DFT results

[HSE06 hybrid DFT] Na₂Ni₃P₂O₁₀H₂ (C2/m): high-frequency dielectric constant ε∞ = 2.88, refr. index = 1.70, double refraction = 0.030, optical reflectivity at photon energies below Eg = 0.067, high-frequency polarizability α∞ = 17.8 Å³ per formula unit